formula  space group  case  functional  electronic band gap used (HSE06 hybrid functional, spin-orbit effects included) [eV]
Zn2BiSb3  P41  temperature: 600, bands: hse06, carriers: electrons, doping: 19  r2SCAN's bands fitted to HSE06's (with spin-orbit coupling)  1.05
Tl2CdSiTe4  I-42m  temperature: 600, bands: hse06, carriers: electrons, doping: 19  r2SCAN's bands fitted to HSE06's (with spin-orbit coupling)  0.95
SbSiTe3  R-3  temperature: 600, bands: hse06, carriers: electrons, doping: 19  r2SCAN's bands fitted to HSE06's (with spin-orbit coupling)  0.66
CaSc2Se4  P2/m  -  r2SCAN's bands fitted to HSE06's (with spin-orbit coupling)  1.42
Ba2CeS4  Pbam  -  r2SCAN's bands fitted to HSE06's (with spin-orbit coupling)  2.25